crystal	symmetry	method	remark	mean electron mass [m_e]
ordered AlP₀.₂₅As₀.₅Sb₀.₂₅	I4̄2m	rMGGAC	-	0.31
HfSiS₄	I4₁/amd	HSE06	-	0.35
ordered Al₀.₆In₀.₄P₀.₈Sb₀.₂	P1	PBEsol	doubtful	0.34
ordered CaCu₂Te₁.₅Se₀.₅	Cm	MVS	-	0.33
ordered NaIn₀.₅Ga₀.₅Se₂	I4̄2m	r2SCAN+D3(BJ)-ATM+SOC	-	0.19
Ga₂AlSbO₇	Cm	TASK	-	0.50
Ba₃NP	P6₃/mmc	optPBE-vdW	-	0.36
LaKSeTe	R3m	WC	-	0.63
Ba2CuAgO3	Cm	r²SCAN	-	0.84
Lu4Cu4O4SSe3	P4mm	PBEsol	-	0.19
In3PAs2	Cmc21	AK13	-	0.08
Cd3Be2S4Se	R3m	r²SCAN	-	0.22